Calculated properties

According to DFT-r2SCAN, Si₂SSe₃ (space group #5) has a mean distance between the silicon site and the 4 closest atoms of 2.252 Å.